* α-cristobalite SiO2(101) with 2.4 OSi(CH3)3 nm⁻² and 2.4 OH nm⁻², reaction O-H* + ZnEt2 → O-ZnEt* + C2H6 (first ligand exchange), calculated in a cell of 1.63 square nanometers: HSE06-D3(BJ)//r²SCAN+rVV10 with a ωB97M-V cluster correction (remark: not checked against measurements) adsorption energy before reaction (negative if bound) -0.73 eV, reaction energy (from the separated reactants to the separated products) -1.42 eV, reaction energy (from the separated reactants to the adsorbed products, before desorption) -1.66 eV, desorption energy of the gaseous product 0.25 eV
* (2×1)-reconstructed Ge(100) surface with one OH/H pair on every dimer and all OH on the same side of the row, etch step (*Ge)2(*GeH)Ge(OH) + HCl(g) → (*Ge)2GeCl(OH) + *GeH2 (HCl breaking the Ge-Ge dimer bond), at the Ge that loses its 2.51 Å bond, starting from O at 1.80 Å and Ge at 2.44, 2.45, 2.51 Å, 1.28 nm² surface cell: rev-vdW-DF2//r²SCAN+rVV10 (remark: not checked against measurements; a proton is already shared or passed in the adsorbed state) adsorption energy before reaction (negative if bound) -0.81 eV
* H-terminated Si(111) with one H per top-layer Si atom, etch step (*Si)SiI3 + I(g) → *Si• + SiI4(g) (I• breaking the last Si-Si back bond; once the site has reacted with 2 HI), simulation cell with a 1.15 nm² cross-section parallel to the surface: rev-vdW-DF2//r²SCAN+rVV10 (remark: not checked against measurements; without the halogen atom's spin-orbit coupling) adsorption energy before reaction (negative if bound) -0.69 eV